Calculations on substitutional Cu on the Si site (Cu_Si) in sinoite (disilicon dinitride oxide) (charge -1, spin 1, about C1 symmetry, nucleus: Cu with 1 O at 1.82 Å and 3 N at 1.87 to 1.91 Å, part of the defect and with the most spin) with DD-PBE0 on HSE06 geometries (remark: transition-metal guests' couplings missed their lab check; the orbital term is left out, and may be large) yield an anisotropic part (A∥ − A_iso)/2 of the ⁶³Cu hyperfine interaction of -37.8 MHz. With r2SCAN, we obtain for an O atom (bonded to 2 In and 2 Zn; 3.78 Å from the defect) at an O vacancy (charge 0; the missing O was bonded to 1 Ga and 2 Zn; nearest metals Ga at 1.6 Å, Zn at 1.7 Å, Zn at 1.7 Å, Zn at 3.0 Å and Zn at 3.2 Å) in a-InGaZnO (In:Ga:Zn = 5:1:3) (remark: not checked against measurements; a learned potential made the glass; with the core hole its sign may differ) an O 1s BE shift (initial state only) vs. mean O BE of the defect-free film of -0.22 eV and an initial-state ΔBE(O 1s) vs. the same atom without the defect of -0.03 eV. Calculations on initially bare W(110), after adsorbing 14.2 Cl per nm² (0.85 nm² cell) with r2SCAN+rVV10 (remark: a rebuilt layer, which a real surface needn't reach; from a provisional projection) yield an average Cl–W ICOHP of added Cl bonded to 3 W of -2.31 eV and an ICOBI-derived mean bond order of Cl–W bonds formed by added Cl having 3 W in the first coordination shell of 0.32. Calculations on an O atom (bonded to 2 In and 1 Ga at 1.86 to 2.21 Å) in a-InGaZnO (In:Ga:Zn = 5:1:6) (pristine, quenched model 3) with r2SCAN (remark: such values missed their lab check; a learned potential made the glass) yield a NQCC C_Q for ¹⁷O of 2.79 MHz and a quadrupolar asymmetry parameter ηQ of 0.36. Calculations on gaseous H2NO (name: aminoxyl radical) with ωB97M-V//ωB97X-D3(BJ) yield a contribution of oxygen 2p atomic orbitals to the molecular orbital that loses an electron on vertical ionization of 53 %, a contribution of nitrogen 2p atomic orbitals to the molecular orbital that loses an electron on vertical ionization of 46 % and a root-mean-square radius of the orbital emptied on vertical ionisation of 1.1 Å. With rev-vdW-DF2, we obtain for the reaction CH3C(CH3)CHC(CH3)CH3* → Hdmpd* + H* on Ru(10-11) (Hdmpd: 2,4-dimethyl-1,3-pentadiene) a C–H distance in the transition state, breaking bond of 1.39 Å, a magnitude of the imaginary frequency at the transition state in the rigid-slab approximation of 577 1/cm, a net adsorbate charge at the transition state from Bader analysis of -0.29 e and a ZPVE correction to the forward barrier height of -0.08 eV. With r2SCAN + a Boltzmann size-effect model, we obtain for CrB-type niobium monoboride ((001) surface orientation, [100] transport direction, no grain boundaries, purely diffuse surface scattering) (remark: not checked against measurements; its bulk resistivity comes from a calculation that missed its lab check) a 295 K resistivity of a square nanowire, 5 nm × 5 nm cross-section of 61.0 μΩ cm, a 295 K resistivity of a square nanowire, 10 nm × 10 nm cross-section of 36.5 μΩ cm and a 295 K resistivity of a square nanowire, 20 nm × 20 nm cross-section of 24.2 μΩ cm. With r2SCAN-D4//ωB97X-D3(BJ), we obtain for the gas-phase dissociative electron attachment e⁻ + TaCl4(NHtBu) → TaCl4 + NHtBu⁻ (remark: not checked against measurements) a thermochemical threshold at 0 K of 2.73 eV. With ωB97M-V//r2SCAN+rVV10, we obtain for MoO2Cl2 adsorbed on a full inhibitor layer of benzenethiol (bound by PhSH + NH2* → C6H5S* + NH3; 3.4 per nm²), less one molecule per cell, on amorphous Si₃N₄, surface groups: 4.3 NH₂/nm² + 4.3 NH/nm² (1.16 nm² supercell) (remark: not checked against measurements; one patch of a glass that a learned potential made; the slab has a lower form) a non-dissociative adsorption energy (negative if bound) of -1.00 eV. Calculations on a Ni interstitial defect (Niᵢ) in monoclinic gallium(III) oxide (most stable configuration on the diffusion path) with PBEsol (remark: a rival form or path lies close; the supercell may bias an open shell's anisotropy; not checked against measurements) yield a P_min (q = +2, EF at VBM), lowest principal value of the elastic dipole tensor Pij (P > 0 for expansion) of 10.6 eV, a middle of the three eigenvalues of the elastic dipole P, charge state q = +2, Fermi level pinned at the VBM, P > 0 for expansion of 17.1 eV and a largest principal value of the elastic dipole tensor in charge state +2 with the Fermi level at the VBM (positive for lattice expansion) of 17.8 eV. With harmonic transition-state theory on rev-vdW-DF2, we obtain for the reaction of adsorbed N(CH₃)₂ with adsorbed NH₃ to form adsorbed HN(CH₃)₂ and NH₂ on Mo(111) (remark: this method missed its lab check on barriers) a log10 k_fwd (s⁻¹ per site, unit coverages) at 200 °C of 5.9, a log10 k_fwd (s⁻¹ per site, unit coverages) at 300 °C of 7.0, a log10 k_fwd (s⁻¹ per site, unit coverages) at 400 °C of 7.8 and a base-10 logarithm of the per-site reverse rate constant in s⁻¹ at 300 °C and unit coverages of 7.1. Calculations on the reaction [C5H7O2]* + Ru(tmm)(CO)3 → [C5H7O2]Ru(tmm)(CO)2* + CO (Ru(tmm)(CO)3 = tricarbonyl(trimethylenemethane)ruthenium) at a full inhibitor layer of acetylacetone (enol) (bound by Hacac + OH* → C5H7O2* + H2O; 3.1 per nm²), less one molecule per cell, on a-Ta₂O₅ (4.7 OH/nm²) (1.27 nm² supercell, gas pressure 10 Pa) with transition-state theory on r2SCAN+rVV10 (remark: not checked against measurements; one patch of a glass that a learned potential made; the slab has a lower form; with estimated vibrations) yield a log10 of the net turnover frequency in s⁻¹ at 150 °C, neglecting competing reactions of -11.8, a log10 of the net turnover frequency in s⁻¹ at 250 °C, neglecting competing reactions of -9.5 and a log10 of the net turnover frequency in s⁻¹ at 350 °C, neglecting competing reactions of -7.9.